{"compound": "low-density a-InGaZnO4 (ρ = 4.75 g/cm³)", "system": "O atom (bonded to 2 Ga and 1 Zn at 1.83 to 1.91 Å), quenched sample no. 7, free of defects", "method": "r2SCAN with semicore states", "remark": "such values missed their lab check; a learned potential made the glass", "C_Q (e²qQ/h) of ¹⁷O [MHz]": 4.80}